DFT (PBE) predicts that neutral Oᵢ in HfZrCN in #160 (supercell size: 28 atoms, reference: pure elements) has a formation energy of -0.24 eV.